SCAN+rVV10 run on InAlPSb [P3m1], Sn on the Sb site (SnSb) (next to 1 Al and 3 In), 1 in every 18 substituted (remark: doubtful: it includes the strain energy of another functional's geometry) finished: ΔE_sub = 0.28 eV
N12 run on ScHf₂Zn₉ [C2/m], Ga on the Zn site (GaZn) (site 2 of 3), 1 in every 27 substituted (remark: doubtful: it includes the strain energy of another functional's geometry) finished: ΔE_sub = -0.31 eV
PET-OMat-S (machine-learned potential) run on Ni3Ti-type TiPd₃, As on the Pd site (AsPd) (site 2 of 2), 1 in every 36 substituted finished: ΔE_sub = 0.89 eV
r²SCAN+rVV10 run on Ta₅Rh [P4/mmm], Nb on the Ta site (NbTa) (site 2 of 3), 1 in every 20 substituted finished: ΔE_sub = 0.08 eV